| Compound | Symmetry | System | Functional | Largest shift of a host atom [Å] |
|---|---|---|---|---|
| orthorhombic TaWSe3Te | Imm2, No. 44 | neutral interstitial Cu atom (Cu_i), 24-site supercell | r²SCAN+rVV10 | 0.178 |
| trigonal Sn6GeSi5 | P3m1, No. 156 | neutral interstitial F atom (F_i), 36-site supercell | r2SCAN | 0.086 |
| HfZrCoSi2 | C2/m | neutral C interstitial, 30-atom cell | r2SCAN | 0.469 |
| HC2N3 | Cmc21 | neutral N interstitial, 48-atom cell | HSE06 | 0.803 |
| cubic BaSrMg4 | F-43m, No. 216 | neutral Sr interstitial (Sr_i), 24-site supercell | r2SCAN | 1.446 |
| tetragonal Mn3Al4 | I4/mmm, No. 139 | neutral interstitial H atom (H_i), 35-site supercell | PBEsol | 0.153 |
| trigonal Zr3CoPtNiAl3 | P3, No. 143 | neutral interstitial O atom (O_i), 27-site supercell | r2SCAN | 0.315 |
| Cs2PdH4 | P42/mnm | neutral H interstitial, 28-atom cell | HSE06 | 0.054 |
| monoclinic Ga3NAsSb | Cm, No. 8 | neutral N interstitial (N_i), 36-site supercell | r2SCAN | 1.033 |
| InMnVF6 | P312 | neutral O interstitial, 27-atom cell | r2SCAN | 2.875 |
| monoclinic HfZrGa2 | C2, No. 5 | neutral interstitial O atom (O_i), 32-site supercell | r2SCAN | 0.163 |
| rhombohedral Ba2ScBiO6 | R-3, No. 148 | neutral interstitial Li atom (Li_i), 30-site supercell | PBEsol | 0.411 |
| tetragonal LaYAgZn | P4mm, No. 99 | neutral Ag interstitial (Ag_i), 32-site supercell | r2SCAN | 0.824 |
| tetragonal LaRhAl4Si2 | P4/mmm, No. 123 | neutral interstitial C atom (C_i), 32-site supercell | r2SCAN | 0.270 |
| tetragonal LaPdGaN | P4/nmm, No. 129 | neutral missing Ga atom (v_Ga), 32-site supercell | r2SCAN | 0.100 |
| tetragonal La2Pd4InGe3 | P-4m2, No. 115 | neutral interstitial O atom (O_i), 30-site supercell | r2SCAN | 0.187 |